DFT results

chlorinated monoclinic HfO2(-111), with 9.2 Cl per nm², reaction HfH2* + 2 Cl* → Hf vacancy + HfH2Cl2(g) at a top Hf atom (originally bonded to 4 O and 3 Cl), 1.31 nm² cell | r2SCAN+rVV10 (remark: not checked against measurements; includes the strain of a crowded layer; may include a rearrangement of the surface) | etch product desorption energy 3.66 eV
fluorinated α-Al2O3(0001), θ(F) = 10.2 nm⁻², reaction Al(hfac)2* + F* → Al vacancy + AlF(hfac)2(g) at a top Al atom (originally bonded to 3 F and 3 O), reconstructed surface, 1.37 nm² cell | r2SCAN+rVV10 (remark: not checked against measurements; a state may be metastable; the starting site has a lower form; the surface has many rebuilt forms, and lower ones may exist) | etch product desorption energy 4.83 eV
HfF4(100), reaction HfBr3* + F* → Hf vacancy + HfFBr3(g) at a top Hf atom (originally bonded to 6 F), 1.52 nm² cell | HSE06-D3(BJ)//r2SCAN+rVV10 (remark: not checked against measurements; a state may be metastable) | etch product desorption energy 2.66 eV
fluorinated monoclinic HfO2(-111), with 18.3 F per nm², reaction Hf(C2H5)2* + 2 F* → Hf vacancy + HfF2(C2H5)2(g) at a top Hf atom (originally bonded to already come out onto the surface, 6.3 Å from its site, and has 6 F), in a rebuilt form of the surface, 1.31 nm² cell | ωB97M-V//r2SCAN+rVV10 (remark: not checked against measurements; the surface has many rebuilt forms, and lower ones may exist; the surface is metastable, as it has a lower form) | etch product desorption energy 2.96 eV
(01-12) face of α-AlF3 after addition of one AlF3 formula unit, reaction Al(CH3)2* + F* → AlF(CH3)2(g) at the added Al atom (originally bonded to 5 F), 1.92 nm² supercell | rev-vdW-DF2//r2SCAN+rVV10 (remark: not checked against measurements) | etch product desorption energy 2.54 eV
fluorinated β-Ga2O3 (010) surface with an F coverage of 11.6 nm⁻², reaction GaCl3* → Ga vacancy + GaCl3(g) at a top Ga atom (originally bonded to 3 F and 2 O), 1.37 nm² supercell | ωB97M-V//r2SCAN+rVV10 (remark: not checked against measurements; a state may be metastable; the surface is metastable, as it has a lower form) | etch product desorption energy 3.56 eV